When Mo3Ag (Cmmm) is calculated with r²SCAN, the K<sub>0</sub> is 212 GPa.

When Nb1 Ta8 Zr3 (C2/m) is calculated with PBEsol, the near-Fermi-level density of states (DOS, window half-width ≈ 0.4 eV) is 1.379 states/eV per atom, the VRH shear modulus G is 49.82 GPa, the Young's modulus (Voigt–Reuss–Hill average) is 135.3 GPa, the highest phonon frequency at q = 0 for the cell used in the calculation is 176.4 cm-1, the alloy formation enthalpy from the I4/mmm parent compounds Ta<sub>2</sub>Nb and Ta<sub>2</sub>Zr is 19.18 meV per atom and the ν<sub>VRH</sub> is 0.358.

When Mo1 V1 (P4/nmm) is calculated with r²SCAN, the ρ<sub>ab</sub> (phonon-limited, 300 K) is 6.852 μΩ·cm, the e-ph resistivity at room temperature (I ∥ c) is 7.440 μΩ·cm, the total EPC strength λ is 0.336 and the mean free path l<sub>e</sub> of conduction electrons at room temperature is 9.772 nm.

We ran r²SCAN on Ga1 La1 Li2 O4 (I-42m) and found that its ΔH<sub>f</sub> is -2.63 eV per atom.

We ran CAM-B3LYP on B2 Lu1 O6 Sc1 (R-3) (ε_[0001] = -0.5%, uniaxial) and found that its wavenumber of the lowest-lying optical phonon at the Brillouin zone centre (negative if imaginary) is 144.7 cm-1.

When In1 Sc1 Se3 Zn1 (Cmcm) is calculated with HSE06, the computed band gap E<sub>g</sub> is 1.84 eV.

When Co1 Ta1 (Cmcm) is calculated with PBEsol, the total EPC strength λ is 0.317 and the mean free path l<sub>e</sub> of conduction electrons at room temperature is 7.966 nm.

We ran PET-OMAD-S (machine-learned potential) on Al1 Hf1 Pd2 (I4/mmm) and found that its volume is 16.0 Å^3/atom.